{"formula": "non-crystalline InGaZnO4 formed by cooling at 3 kelvin per picosecond", "case": "O atom (bonded to 2 Ga and 2 Zn at 1.84 to 2.14 Å), defect-free, melt-quenched sample 6", "xc": "r2SCAN with semicore states", "remark": "such values missed their lab check; a learned potential made the glass; the sign means little, as η is near 1", "oxygen-17 quadrupolar coupling C_Q [MHz]": -1.90}
{"formula": "a-InGaZnO (In:Ga:Zn = 2:1:3)", "case": "O atom (bonded to 2 In, 1 Ga and 1 Zn; 3.99 Å from the defect) at interstitial H (charge -1; as a hydroxyl; nearest metals Zn at 2.2 Å, In at 2.4 Å, In at 2.6 Å, Zn at 2.7 Å and Zn at 2.8 Å)", "xc": "DFT (r2SCAN)", "remark": "such values missed their lab check; a learned potential made the glass; it may ionize in a larger cell; metals trap two of the electrons, and in HSE06 such forms are almost never as stable as charge +1", "oxygen-17 quadrupolar coupling C_Q [MHz]": 2.47, "electric field gradient asymmetry parameter": 0.68}
{"formula": "amorphous In-Zn-O with In:Zn = 2:1", "case": "O atom (bonded to 3 In; 3.57 Å from the defect) at an O vacancy holding two H (charge +2; as one H on metal and a hydroxyl; the missing O was bonded to 3 In and 1 Zn; nearest metals In at 2.1 Å, In at 2.1 Å, In at 2.6 Å, Zn at 2.9 Å and In at 3.2 Å)", "xc": "LAK on r2SCAN geometries", "remark": "such values missed their lab check; a learned potential made the glass", "oxygen-17 quadrupolar coupling C_Q [MHz]": 3.65}
{"formula": "amorphous Ga-Zn oxide (Ga:Zn = 1:2)", "case": "O atom (bonded to 1 Ga and 3 Zn; 2.63 Å from the defect) at interstitial H (charge -1; as H on metal; nearest metals Zn at 1.6 Å, Zn at 1.7 Å, Zn at 2.3 Å, Zn at 2.5 Å and Ga at 2.9 Å)", "xc": "LAK on r2SCAN geometries", "remark": "such values missed their lab check; a learned potential made the glass; usually not the lowest form at this charge", "oxygen-17 quadrupolar coupling C_Q [MHz]": 2.58}
{"formula": "amorphous In-Zn-O with In:Zn = 1:5", "case": "O atom (bonded to 1 In and 3 Zn; 3.41 Å from the defect) at interstitial H (charge -1; as a hydroxyl; nearest metals Zn at 2.4 Å, Zn at 2.5 Å, Zn at 2.7 Å, Zn at 2.8 Å and Zn at 2.8 Å)", "xc": "DFT (r2SCAN)", "remark": "such values missed their lab check; a learned potential made the glass; it may ionize in a larger cell; metals trap two of the electrons, and in HSE06 such forms are almost never as stable as charge +1", "oxygen-17 quadrupolar coupling C_Q [MHz]": -1.99, "electric field gradient asymmetry parameter": 0.81}
{"formula": "a-InGaZnO (In:Ga:Zn = 2:3:1)", "case": "O atom (bonded to 3 In and 1 Zn; 3.34 Å from the defect) at an O vacancy with one H 2.6 Å away (charge -1; as H on metal; the missing O was bonded to 3 In; the metals nearest to the vacant site are In at 1.5 Å, In at 2.0 Å, In at 2.3 Å, Ga at 3.1 Å and Zn at 3.2 Å)", "xc": "LAK on r2SCAN geometries", "remark": "such values missed their lab check; a learned potential made the glass; metals trap two of the electrons, and in HSE06 such forms are almost never as stable as charge +1", "oxygen-17 quadrupolar coupling C_Q [MHz]": -2.14}
{"formula": "amorphous In-Zn-O with In:Zn = 5:1", "case": "O atom (bonded to 4 In at 2.13 to 2.40 Å) (the lower in coupling of 2 such), defect-free, melt-quenched sample 5", "xc": "LAK on r2SCAN geometries", "remark": "such values missed their lab check; a learned potential made the glass", "oxygen-17 quadrupolar coupling C_Q [MHz]": 2.02}
{"formula": "amorphous Ga-Zn-O with Ga:Zn = 2:1", "case": "O atom (bonded to 2 Ga and 1 Zn; to 3 Ga without the defect; 3.07 Å from the defect) at interstitial H (charge +1; as a hydroxyl; nearest metals Ga at 2.2 Å, Ga at 2.4 Å, Ga at 2.6 Å, Ga at 3.1 Å and Zn at 3.3 Å)", "xc": "LAK on r2SCAN geometries", "remark": "such values missed their lab check; a learned potential made the glass", "oxygen-17 quadrupolar coupling C_Q [MHz]": -4.40}
{"formula": "amorphous In-Zn-O with In:Zn = 1:3", "case": "O atom (bonded to 1 In and 3 Zn at 1.95 to 2.12 Å) (the lower in coupling of 2 such), defect-free, melt-quenched sample 6", "xc": "r2SCAN with semicore states", "remark": "such values missed their lab check; a learned potential made the glass", "oxygen-17 quadrupolar coupling C_Q [MHz]": -2.62}
{"formula": "amorphous In-Ga oxide (In:Ga = 1:5)", "case": "O atom (bonded to 1 In and 2 Ga; 3.36 Å from the defect) at an O vacancy with two H 4.2 and 7.2 Å away (charge +2; as one H on metal and a hydroxyl; the missing O was bonded to 3 Ga; the metals nearest to the vacant site are Ga at 1.9 Å, Ga at 2.2 Å, Ga at 2.3 Å, Ga at 3.0 Å and Ga at 3.0 Å)", "xc": "DFT (r2SCAN)", "remark": "such values missed their lab check; a learned potential made the glass", "oxygen-17 quadrupolar coupling C_Q [MHz]": 5.07, "electric field gradient asymmetry parameter": 0.31}
{"formula": "amorphous In-Ga-Zn oxide (In:Ga:Zn = 4:1:1)", "case": "O atom (bonded to 3 In and 1 Ga; 2.61 Å from the defect) at interstitial H (charge +1; as a hydroxyl; nearest metals Zn at 2.4 Å, Zn at 2.5 Å, In at 2.6 Å, Ga at 2.6 Å and Ga at 2.8 Å)", "xc": "HSE06 on r2SCAN geometries", "remark": "such values missed their lab check; a learned potential made the glass", "oxygen-17 quadrupolar coupling C_Q [MHz]": -3.34}
{"formula": "amorphous Ga-Zn-O with Ga:Zn = 1:5", "case": "O atom (bonded to 4 Zn; 3.55 Å from the defect) at an O vacancy (charge +2; the missing O was bonded to 1 Ga and 3 Zn; nearest metals Zn at 2.0 Å, Zn at 2.4 Å, Zn at 2.6 Å, Ga at 2.6 Å and Zn at 3.0 Å)", "xc": "LAK on r2SCAN geometries", "remark": "such values missed their lab check; a learned potential made the glass", "oxygen-17 quadrupolar coupling C_Q [MHz]": -2.40}
{"formula": "amorphous In-Ga-O with In:Ga = 1:1", "case": "O atom (bonded to 1 In and 2 Ga at 1.84 to 2.10 Å), defect-free, melt-quenched sample 7", "xc": "r2SCAN with semicore states", "remark": "such values missed their lab check; a learned potential made the glass", "oxygen-17 quadrupolar coupling C_Q [MHz]": 4.69}
{"formula": "amorphous In-Zn-O with In:Zn = 1:1", "case": "O atom (bonded to 4 In; 3.00 Å from the defect) at interstitial H (charge +1; as a hydroxyl; nearest metals In at 2.6 Å, Zn at 2.6 Å, In at 2.6 Å, In at 2.7 Å and In at 3.2 Å)", "xc": "DFT (r2SCAN)", "remark": "such values missed their lab check; a learned potential made the glass", "oxygen-17 quadrupolar coupling C_Q [MHz]": 1.49, "electric field gradient asymmetry parameter": 0.73}
{"formula": "amorphous In-Ga-O with In:Ga = 1:2", "case": "O atom (bonded to 2 In and 2 Ga at 1.85 to 2.25 Å), defect-free, melt-quenched sample 4", "xc": "LAK on r2SCAN geometries", "remark": "such values missed their lab check; a learned potential made the glass", "oxygen-17 quadrupolar coupling C_Q [MHz]": 1.83}
{"formula": "amorphous In-Zn-O with In:Zn = 1:2", "case": "O atom (bonded to 1 In and 3 Zn; 3.80 Å from the defect) at interstitial H (charge +1; as a hydroxyl; nearest metals Zn at 2.4 Å, Zn at 2.5 Å, Zn at 2.6 Å, In at 2.7 Å and Zn at 3.0 Å)", "xc": "DFT (r2SCAN)", "remark": "such values missed their lab check; a learned potential made the glass", "oxygen-17 quadrupolar coupling C_Q [MHz]": 2.35, "electric field gradient asymmetry parameter": 0.59}
{"formula": "amorphous Ga2O3", "case": "O atom (bonded to 3 Ga; 2.96 Å from the defect) at an O vacancy holding two H (charge +2; as one H on metal and a hydroxyl; the missing O was bonded to 3 Ga; nearest metals Ga at 1.8 Å, Ga at 1.9 Å, Ga at 2.3 Å, Ga at 3.0 Å and Ga at 3.7 Å)", "xc": "LAK on r2SCAN geometries", "remark": "such values missed their lab check; a learned potential made the glass", "oxygen-17 quadrupolar coupling C_Q [MHz]": 5.95}
{"formula": "a-InGaZnO (In:Ga:Zn = 5:1:3)", "case": "O atom (bonded to 2 In and 1 Zn at 2.00 to 2.08 Å), defect-free, melt-quenched sample 5", "xc": "LAK on r2SCAN geometries", "remark": "such values missed their lab check; a learned potential made the glass", "oxygen-17 quadrupolar coupling C_Q [MHz]": 5.15}
{"formula": "a-InGaZnO (In:Ga:Zn = 5:1:6)", "case": "O atom (bonded to 2 In and 2 Zn at 1.94 to 2.25 Å), defect-free, melt-quenched sample 7", "xc": "r2SCAN with semicore states", "remark": "such values missed their lab check; a learned potential made the glass", "oxygen-17 quadrupolar coupling C_Q [MHz]": -3.29}
{"formula": "amorphous In-Ga oxide (In:Ga = 2:1)", "case": "O atom (bonded to 2 In and 1 Ga at 1.85 to 2.09 Å), defect-free, quenched sample 8", "xc": "r2SCAN with semicore states", "remark": "such values missed their lab check; a learned potential made the glass", "oxygen-17 quadrupolar coupling C_Q [MHz]": 5.34}
{"formula": "amorphous In2O3", "case": "O atom (bonded to 4 In; 2.74 Å from the defect) at an O vacancy (charge 0; the missing O was bonded to 4 In; nearest metals In at 1.9 Å, In at 2.1 Å, In at 2.3 Å, In at 2.8 Å and In at 3.9 Å)", "xc": "HSE06 on r2SCAN geometries", "remark": "such values missed their lab check; a learned potential made the glass; the structure isn't a minimum in HSE06; it may ionize in a larger cell", "oxygen-17 quadrupolar coupling C_Q [MHz]": 2.48}
{"formula": "amorphous In-Ga-Zn oxide (In:Ga:Zn = 3:2:1)", "case": "O atom (bonded to 4 In; 3.95 Å from the defect) at an O vacancy holding one H (charge -1; as H on metal; the missing O was bonded to 2 In, 1 Ga and 1 Zn; nearest metals Ga at 2.1 Å, In at 2.1 Å, Zn at 2.5 Å, In at 2.5 Å and In at 3.6 Å)", "xc": "HSE06 on r2SCAN geometries", "remark": "such values missed their lab check; a learned potential made the glass; metals trap two of the electrons, and in HSE06 such forms are almost never as stable as charge +1; includes a lasting rearrangement of the glass", "oxygen-17 quadrupolar coupling C_Q [MHz]": -2.37}
{"formula": "amorphous In-Ga-O with In:Ga = 3:1", "case": "O atom (bonded to 3 In and 1 Ga at 1.99 to 2.20 Å), defect-free, melt-quenched sample 8", "xc": "LAK on r2SCAN geometries", "remark": "such values missed their lab check; a learned potential made the glass", "oxygen-17 quadrupolar coupling C_Q [MHz]": 2.70}
{"formula": "amorphous Ga-Zn-O with Ga:Zn = 5:1", "case": "O atom (neighbours Ga at 1.83 Å (which has 4 O), Ga at 1.87 Å (4 O), Zn at 2.04 Å (5 O); 2.43 Å from the defect) at interstitial H (charge -1; as H on metal; nearest metals Ga at 1.5 Å, Zn at 2.2 Å, Ga at 2.7 Å, Ga at 3.0 Å and Ga at 3.3 Å)", "xc": "LAK on r2SCAN geometries", "remark": "such values missed their lab check; a learned potential made the glass; usually not the lowest form at this charge; includes a lasting rearrangement of the glass; the sign means little, as η is near 1", "oxygen-17 quadrupolar coupling C_Q [MHz]": 5.41, "electric field gradient asymmetry parameter": 0.89}